According to r²SCAN, Al3Cu3Ni2 in P-1, #2 has a plasma frequency of 5.63 eV, a rms Fermi velocity of 6.84 ×10⁵ m/s, a resistivity times mean free path of 11.3 ×10⁻¹⁶ Ω m², a lowest plasma frequency of 5.16 eV, a highest plasma frequency of 6.11 eV and a resistivity times mean free path along best axis of 9.81 ×10⁻¹⁶ Ω m².
According to r²SCAN+rVV10, C11H13N5O5 in P1, #1 has a distance to the next valence band of 0.04 eV.
According to r²SCAN, Ru2BiLaO7 in Imma, #74 has a mean Bader charge (La) of 2.17 e, a mean Bader charge (Bi) of 1.96 e, a mean Bader charge (Ru) of 1.87 e and a mean Bader charge (O) of -1.12 e.
According to r²SCAN, CdPdCe in P-62m, #189 has an electrons per atom (filled shells, Ce 5d) of 2.3, a band centre from the Fermi level (filled shells, Ce 5d) of -2.10 eV, an electrons per atom (filled shells, Ce 4f) of 1.2, a band centre from the Fermi level (filled shells, Ce 4f) of -0.31 eV, an electrons per atom (filled shells, Pd 4d) of 9.3 and a band centre from the Fermi level (filled shells, Pd 4d) of -3.24 eV.
According to r²SCAN, Ni9NbGe2 in P4/mmm, #123 has a states at the Fermi level per eV per atom of its element (Nb 4d) of 0.26, a states at the Fermi level per eV per atom of its element (Ni 3d) of 0.33, a states at the Fermi level per eV per atom of its element (Ge 4s) of 0.004 and a states at the Fermi level per eV per atom of its element (Ge 4p) of 0.31.
According to r²SCAN+U, V2MnBaO8 in P-3, #147 has an elastic constant (C15) of 1.8 GPa.
According to r²SCAN+rVV10 shifted to the HSE06 gap, BiNa2KCl6 in R3, #146 has a refractive index at 589 nm (across c) of 1.83 and a refractive index at 589 nm (along c) of 1.81.
According to r²SCAN, Ba2Rh3O8 in C2/m has an energy above hull of 40 meV/atom, a cohesive energy of 4.93 eV/atom and a density of 6.16 g/cm³.
According to r²SCAN, Sr2YTaO6 (strontium yttrium tantalate) in C2/m, #12 has an electrons per atom (filled shells, Y 4d) of 1.3, a band centre from the valence band top (filled shells, Y 4d) of -2.22 eV, an electrons per atom (filled shells, Ta 5d) of 2.3, a band centre from the valence band top (filled shells, Ta 5d) of -3.14 eV, an electrons per atom (filled shells, O 2p) of 5.1 and a band centre from the valence band top (filled shells, O 2p) of -1.59 eV.
According to r²SCAN, Pd6YSb4 in P-6m2, #187 has a nearest neighbours (Pd–Sb) of 2.60 Å and a nearest neighbours (Y–Sb) of 3.25 Å.
According to r²SCAN, Rh2NbTi5 in I4/mmm, #139 has a bulk modulus of 161 GPa.
According to r²SCAN+rVV10, SrLi2SiTe4 in I-42m, #121 has a mean Bader basin volume (Li) of 4.3 Å³, a mean Bader basin volume (Sr) of 21.4 Å³, a mean Bader basin volume (Si) of 15.0 Å³ and a mean Bader basin volume (Te) of 48.0 Å³.